Calculated properties

Cu₅Ag₂Mn₃ (No. 123), under biaxial strain of +0.8% in the (001) plane by MACE-MPA-0 (machine-learned potential) → E(ε) − E(0) 0.059 meV atom⁻¹, mean in-plane stress σ_∥ (positive = tensile) 0.065 GPa
NiFeCr4S8 (F-43m) by GGA-PBE (remark: not the ground state; doubtful: it includes the strain energy of another functional's geometry) → formation energy from the elements -0.59 eV atom⁻¹
BiZrLaKO₆ (No. 216) by GGA-PBE → density of electronic states g(E) within roughly 0.2 eV on either side of the Fermi level 0.219 states/eV per atom
ordered Mg₀.₅Zn₀.₅O (No. 156), (0001) plane strained biaxially by +2%, remaining dimensions unchanged by GGA-PBEsol → effective mass of electrons 0.25 m₀